r2SCAN gives BaSiO3 [R-3m] a bulk modulus K of 149 GPa.
rMS-RPBEl gives Hf2ZrSe5Te [P3m1] a DOS near EF (about ±0.2 eV) of 0.159 states/eV per atom.